First-principles data

gamma-Ni₃₁Si₁₂
functional: vdW-DF2
net magnetization: 0.0 μ_B/atom